Formula & Method & Remark & Mass density [g/cm³] & E [GPa] & Mean cationic coordination number ⟨CN⟩ & avg. bond length [angstrom] & Energy of formation [eV per atom] \\
\hline
amorphous Hf$_{0.54}$Y$_{0.36}$Sr$_{0.1}$O$_{1.251}$N$_{0.313}$ & r2SCAN+rVV10 & a learned potential made the glass & 7.443 & 124 & 6.10 & 2.239 & -3.31 \\